Simulation summary

r2SCAN+rVV10 on rescaled rev-vdW-DF2 geometries gives near-surface diffusion of F away from the bulk in Si/Ti-terminated TiSi(210) (axes b < c < a, the most weakly bound atom of an adsorbed layer of 5.1 F atoms/nm² (5 per cell), with the others left on the surface, from its most stable site 2.15 to 4.3 Å deep to that up to 2.15 Å deep) (remark: not checked against measurements) an effective barrier for the overall process, ZPE not included of 0.98 eV.